Simulation summary

- SrCaBi2O6 (R3): DFT (PBEsol) C33 103.7 GPa, C44 46.57 GPa, maximum phonon frequency at Γ (simulation cell) 588.3 1/cm, mixing enthalpy with respect to R3 CaBiO3 and R3 SrBiO3 -15.91 meV/atom, Poisson's ratio (Hill) 0.298, polycrystalline longitudinal elastic wave velocity vl 4.551 km/s
- WV2SiC4 (P3m1): DFT (PBEsol) C33 363.7 GPa, C44 65.22 GPa, Poisson's ratio (Hill) 0.350, polycrystalline longitudinal elastic wave velocity vl 7.008 km/s, polycrystalline transverse sound velocity 3.365 km/s, θD from elastic constants 502.4 K
- Ti3GaN (P4/mbm): DFT (PBEsol) C33 243.6 GPa, C44 41.45 GPa, Poisson's ratio (Hill) 0.344, polycrystalline longitudinal elastic wave velocity vl 6.805 km/s, polycrystalline transverse sound velocity 3.320 km/s, θD from elastic constants 467.7 K
- Hf2Rh (P-3m1): DFT (PBEsol) C33 201.8 GPa, C44 46.18 GPa, Poisson's ratio (Hill) 0.396, polycrystalline longitudinal elastic wave velocity vl 3.754 km/s, polycrystalline transverse sound velocity 1.559 km/s, θD from elastic constants 200.8 K [measured: Hf2Rh (Ti2Ni type, Fd-3m): Debye temperature 176 K (calorimetric, as-cast, low-temperature specific heat)]
- Lu4CNO2 (I4/mmm): DFT (PBEsol) C33 406.9 GPa, C44 121.6 GPa, Poisson's ratio (Hill) 0.190, polycrystalline longitudinal elastic wave velocity vl 5.418 km/s, polycrystalline transverse sound velocity 3.353 km/s, θD from elastic constants 467.6 K
- Ti4VC4 (I4/m): DFT (PBEsol) C33 476.2 GPa, C44 131.3 GPa, Poisson's ratio (Hill) 0.215, polycrystalline longitudinal elastic wave velocity vl 9.300 km/s, polycrystalline transverse sound velocity 5.603 km/s, θD from elastic constants 836.9 K
- HfTa2Mo3C6 (P4/mmm): DFT (PBEsol) C33 729.7 GPa, C44 165.2 GPa, Poisson's ratio (Hill) 0.243, polycrystalline longitudinal elastic wave velocity vl 7.219 km/s, polycrystalline transverse sound velocity 4.205 km/s, θD from elastic constants 629.8 K
- ZrPd8 (I4/mmm): DFT (PBEsol) C33 247.7 GPa, C44 97.89 GPa, maximum phonon frequency at Γ (simulation cell) 203.2 1/cm, Poisson's ratio (Hill) 0.346, polycrystalline longitudinal elastic wave velocity vl 4.994 km/s, polycrystalline transverse sound velocity 2.423 km/s